optB88-vdW predicts that lacunar spinel GaNb₄S₈ has an E_f of -1.13 eV atom⁻¹.